Simulation summary

| formula | symmetry | method | elastic modulus C33 [GPa] | elastic modulus C44 [GPa] | Poisson's ratio (Hill) | vL (polycrystal) [km s⁻¹] | transverse wave speed cT in a polycrystalline solid [km s⁻¹] | θD from the mean sound velocity [K] |
|---|---|---|---|---|---|---|---|---|
| Pb4CdTe5 | I4/mmm, #139 | PBEsol | 121.1 | 13.43 | 0.265 | 3.110 | 1.758 | 183.0 |
| V2ScLuO8 | I-4, #82 | r2SCAN | 236.1 | 53.89 | 0.339 | 6.626 | 3.273 | 493.9 |
| Rh2Cr | P63/mmc, #194 | PBEsol | 529.2 | 112.0 | 0.267 | 6.621 | 3.734 | 528.4 |
| AlTa2B | P63/mmc, #194 | PBEsol | 289.8 | 151.6 | 0.219 | 5.573 | 3.343 | 447.9 |